{"compound": "Sc3Ru2Si4", "space_group": "C2/m", "method": "r2SCAN", "real part of the dielectric constant at a wavelength of 633 nm": 4.1, "imaginary part of the dielectric constant at a wavelength of 633 nm": 17}
{"compound": "PdSn3Y2", "space_group": "#8", "method": "r2SCAN", "real part of the dielectric constant at a wavelength of 633 nm": 1.5, "imaginary part of the dielectric constant at a wavelength of 633 nm": 23}
{"compound": "Nb6CrGa", "space_group": "Pm-3", "method": "r2SCAN", "real part of the dielectric constant at a wavelength of 633 nm": -9.5, "imaginary part of the dielectric constant at a wavelength of 633 nm": 28}
{"compound": "Te5Tm2", "space_group": "#63", "method": "r2SCAN+rVV10", "real part of the dielectric constant at a wavelength of 633 nm": -0.22, "imaginary part of the dielectric constant at a wavelength of 633 nm": 3.3}
{"compound": "AlCa2Cu4Si3", "space_group": "#115", "method": "r2SCAN", "real part of the dielectric constant at a wavelength of 633 nm": -4.0, "imaginary part of the dielectric constant at a wavelength of 633 nm": 9.7}
{"compound": "Ag2Ga3Zn", "space_group": "#25", "method": "r2SCAN", "real part of the dielectric constant at a wavelength of 633 nm": -31, "imaginary part of the dielectric constant at a wavelength of 633 nm": 21}
{"compound": "B4MgRu3", "space_group": "#63", "method": "r2SCAN", "real part of the dielectric constant at a wavelength of 633 nm": 14, "imaginary part of the dielectric constant at a wavelength of 633 nm": 17}
{"compound": "Ti5VC3", "space_group": "C2/m", "method": "r2SCAN", "real part of the dielectric constant at a wavelength of 633 nm": 5.3, "imaginary part of the dielectric constant at a wavelength of 633 nm": 17}